Simulation summary

compound & space group & system & functional & theoretical lowest direct bandgap [eV] & experimental value \\
\hline
Na$_6$Cl$_5$I & Cmmm, #65 & +0.5% biaxial strain in the (001) plane & HSE06@PBE & 5.671 & - \\
pyrite RuS2 & Pa-3 & at 6 GPa & HSEsol & 2.147 & RuS2 (Pa-3) at ambient pressure: smallest direct gap 1.85 eV \\